1. decomposition of surface-bound H2O to surface-bound OH and hydrogen adatom on Mo(110): optB88-vdW//rev-vdW-DF2 (remark: not checked against measurements) reaction energy E_rxn, non-interacting separate adsorbates -1.45 eV
2. reaction Ru(Cp)* → Ru(cyclo[CCHCHCHCH])* + H* on Ru(0001) precovered with 3.9 CN per nm², 1.02 nm² surface supercell: rev-vdW-DF2 (remark: this method puts whole depositions too far uphill) reaction energy E_rxn, non-interacting separate adsorbates 0.17 eV